First-principles data

With PBEsol, we obtain for the (0001) surface of VCo3 (R-3m, no. 166) (19.9 Å thick film) (remark: doubtful) a work function of 5.1 eV.
With HSE06, we obtain for the (010) surface of Sr2ZnAl3 (Cm, no. 8) (11.7 Å thick film) a work function of 3.3 eV.
Calculations on a neutral aluminum monovacancy (V_{Al}) (10-fold site) in Ca3Ag4Al7 (P-1, no. 2) (28 atoms/cell) with r²SCAN yield a density of states N(E) averaged over approximately E_F ± 0.4 eV of 0.386 states/eV per atom.
With HSEsol, we obtain for the (11-20) surface of AuCoS2 (P63/mmc) (8.3 Å film) a calculated VBM–CBM gap of 1.1 eV.
With PET-OMat-S (machine-learned potential), we obtain for silver substituting for palladium (Ag_{Pd}) in ZrRhPdAu (Pmmm, no. 47) (1/8 substitution) a substitution energy of 1.3 eV.
With vdW-DF3-opt1, we obtain for CoNiAu2Sn8 (I4/mmm, no. 139) a density of states N(E) averaged over approximately E_F ± 0.4 eV of 0.496 states/eV per atom.
Calculations on the (11-20) surface of dibarium nitride (R-3m, no. 166) (3.9 Å thick film) with LDA yield a density of states N(E) averaged over approximately E_F ± 0.2 eV of 0.462 states/eV per atom.
Calculations on As substituting for Ge in SrRh2SiGe (I4mm) (1 in 5) with r²SCAN yield a substitution energy of -0.2 eV.
With r²SCAN, we obtain for niobium substituting for vanadium (Nb_{V}) in VNi2Ga (I4/mmm, no. 139) (1/8 substitution) (remark: doubtful) a substitution energy of -0.1 eV.
Calculations on the (010) surface of Rh2CuAl8 (C2/m, no. 12) (6.8 Å thick film) with AM05 yield a density of states N(E) averaged over approximately E_F ± 0.2 eV of 0.507 states/eV per atom.
Calculations on silver substituting for magnesium (Ag_{Mg}) in MgScCu4 (F-43m, no. 216) (12.5% Ag substitution) with r2SCAN+SOC yield a density of states N(E) averaged over approximately E_F ± 0.4 eV of 0.488 states/eV per atom.
With HISS, we obtain for Sc4Zr5 (I4/mmm, no. 139) a density of states N(E) averaged over approximately E_F ± 0.2 eV of 0.935 states/eV per atom.